Computed values

Formula  Case  Method  Remark  Arrhenius activation energy of the reaction from the adsorbed state at 250 °C [eV]  Decadic logarithm of the rate coefficient in s⁻¹ for reaction out of the adsorbed state at 250 °C  Base-10 logarithm of the reverse rate coefficient in s⁻¹ at 250 °C  log10 of the fraction of impinging molecules that react at 250 °C
bare TiN(100)  reaction [CH3O3S]* + Ru(tmm)(CO)3 → [CH3O3S]Ru(tmm)(CO)2* + CO (Ru(tmm)(CO)3 = tricarbonyl(trimethylenemethane)ruthenium) at a full inhibitor layer of methanesulfonic acid (bound by MeSO3H → CH3SO3* + ½ H2; 5.6 per nm²), less one molecule per cell,, 1.78 nm² cell, gas at 10 Pa  transition-state theory on optB88-vdW//r²SCAN+rVV10  not checked against measurements; from a constrained structure, not a true saddle; its electronic state is in doubt; with estimated vibrations  1.91  -7.1  2.8  -16.4